First-principles data

Calculations on cubic ZnNbF6 (zinc niobium fluoride) (space group Fm-3m) with r2SCAN yield a formation energy from the elements of -2.98 eV atom⁻¹.